DFT results

With DFT-PBEsol, we obtain for TiCuAl (space group I4mm) (on the lattice of NiCuAl) a second-order elastic constant C13 of 270.1 GPa, a second-order elastic constant C33 of 342.8 GPa, a second-order elastic constant C44 of 122.1 GPa, a Drude plasma energy ħω_p averaged over directions of 3.924 eV, a ħω_p,ab of 3.992 eV and an unscreened plasma frequency along c of 3.784 eV.

With GFN1-xTB (tight binding), we obtain for B₂PN (space group P4̄m2) a second-order elastic constant C13 of 135.2 GPa, a second-order elastic constant C33 of 456.6 GPa, a second-order elastic constant C44 of 220.5 GPa, a ν_VRH of 0.181, a Vickers hardness HV from an empirical formula of 28.81 GPa and an isotropic aggregate VP of 12.53 km s⁻¹.

With DFT-PBEsol, we obtain for TaRuCoAl (space group P4mm) a second-order elastic constant C13 of 150.6 GPa, a second-order elastic constant C33 of 392.6 GPa, a second-order elastic constant C44 of 88.72 GPa, a Drude plasma energy ħω_p averaged over directions of 3.703 eV, a ħω_p,ab of 4.316 eV and a product of resistivity and electron mean free path, averaged over directions of 13.42 10⁻¹⁶ Ω m².

Calculations on ordered AlAs₀.₅Sb₀.₅ (space group P4̄m2) with DFT-PBE yield a second-order elastic constant C13 of 41.62 GPa, a second-order elastic constant C33 of 88.33 GPa, a second-order elastic constant C44 of 42.27 GPa, a ν_VRH of 0.255, a Vickers hardness HV from an empirical formula of 5.072 GPa and an isotropic aggregate VP of 5.119 km s⁻¹.

Calculations on TiNiSi₂ (space group P4/mmm) with DFT-PBEsol yield a second-order elastic constant C13 of 118.5 GPa, a second-order elastic constant C33 of 282.3 GPa, a second-order elastic constant C44 of 52.61 GPa and a ν_VRH of 0.362.

Calculations on SnCuPF (space group P4/mmm) with DFT-PBE yield a second-order elastic constant C13 of 35.36 GPa, a second-order elastic constant C33 of 285.0 GPa, a second-order elastic constant C44 of 20.80 GPa, a ν_VRH of 0.281, an isotropic aggregate VP of 4.551 km s⁻¹ and a vt (polycrystal) of 2.513 km s⁻¹.

With DFT-PBEsol, we obtain for Sc₂InAlN₄ (space group P4/mmm) a second-order elastic constant C13 of 122.0 GPa, a second-order elastic constant C33 of 335.6 GPa, a second-order elastic constant C44 of 150.9 GPa, a ν_VRH of 0.219, an isotropic aggregate VP of 8.429 km s⁻¹ and a vt (polycrystal) of 5.058 km s⁻¹.

With DFT-PBE, we obtain for WTaC₂ (space group P4/mmm) (on the lattice of NbTaC2) a second-order elastic constant C13 of 110.8 GPa, a second-order elastic constant C33 of 666.4 GPa, a second-order elastic constant C44 of 154.9 GPa, a ν_VRH of 0.242, an isotropic aggregate VP of 6.151 km s⁻¹ and a vt (polycrystal) of 3.590 km s⁻¹.